DFT results

* unsupported w-AlN(10-10) film (P6_3mc, 6 cation layers), dopants in the second cation layer: 1 In for Al in a bare 3×2 cell of 92 Å²: PBEsol on r²SCAN+rVV10 geometries (remark: not checked against measurements) solution energy (taking up wurtzite InN and giving off wurtzite AlN) 0.475 eV per In, dopant-induced shift in the vacuum-level step ΔE_vac (dopant side minus far side) -0.08 eV
* free-standing (100) nanosheet of β-Ga2O3 (C2/m) containing 6 layers of cations, (hkl) relative to a 12.2 Å × 3.0 Å × 5.8 Å cell, 2 × 1 in-plane supercell, adsorbate-free, 1 In on Ga sites per 35 Å² cell, dopants in the slab's central layers: r²SCAN on r²SCAN+rVV10 geometries (remark: not checked against measurements) solution energy (taking up bixbyite In2O3 and giving off β-Ga2O3) 0.350 eV per In, magnitude of the change in the vacuum-level step ΔE_vac due to doping 0.15 eV